Calculated properties

product complex of the gas-phase protolysis Mo(CH2CHCH2)Cp(CO)2 + CH3CH(CH3)OH → Mo(CH3CH(CH3)O)Cp(CO)2 + CH3CHCH2, singlet state; ωB97X-D3(BJ); hydrogen–carbon distance for the bond that the reaction forms 1.10 Å; Mayer bond index of the H-C bond that the reaction creates 0.96
transition state of the gas-phase protolysis RuCp2 + CH3C(O)OH → Ru(CH3C(O)O)Cp + CpH, singlet pathway; ωB97X-D3(BJ); H-C distance (forming bond) 1.15 Å; forming-bond H-C Mayer BO 0.79
intermediate of the gas-phase protolysis Ru(dmpd)2 + HI → Ru(dmpd)I + Hdmpd, singlet, whose only reacting bonds are the old Ru-C and the new H-C; Hdmpd: 2,4-dimethyl-1,3-pentadiene, dmpd: 2,4-dimethylpentadienyl; ωB97X-D3(BJ); hydrogen–carbon distance for the bond that the reaction forms 1.19 Å; Mayer bond index of the H-C bond that the reaction creates 0.68
transition state of the gas-phase protolysis SiH(CH3)3 + CH3C(O)OH → SiH(CH3)2(OC(CH3)(O)) + CH4, singlet pathway; ωB97X-D3(BJ); H-C distance (forming bond) 1.35 Å; forming-bond H-C Mayer BO 0.47